Calculated properties

According to r²SCAN+U, the (103) surface plane of titanium(III) oxide (Ti₂O₃) [Immm] (on: cation) has an adsorption energy E_ads of CO on a surface metal or metalloid cation of -0.93 eV. At the r²SCAN+U with 5 eV on Ni and 5 eV on Co level, CoNiO₂ (10-14) [R-3m] (on: cation, u: Ni 5 Co 5) shows an adsorption energy E_ads of CO on a surface metal or metalloid cation of -0.36 eV, an adsorption energy E_ads of H₂O on a surface metal or metalloid cation of -0.60 eV and an E_ads(CO) − E_ads(H₂O) on a metal or metalloid ion of 0.24 eV. At the r2SCAN level, GdO₆OsSr₂ (111) [C2/m] shows an adsorption energy E_ads of CO on a surface metal or metalloid cation of -1.57 eV. According to r²SCAN+U, Cu₂O₁₁Ti₅ (100) [P-1] (on: cation) has an adsorption energy E_ads of CO on a surface metal or metalloid cation of -1.39 eV, an adsorption energy E_ads of H₂O on a surface metal or metalloid cation of -0.92 eV and an E_ads(CO) − E_ads(H₂O) on a metal or metalloid ion of -0.47 eV.